Computed values

## Ti4VPd3 [P4/mmm]
HSE12 results
density of states within about 0.2 eV of the Fermi energy: 0.706 states/eV per atom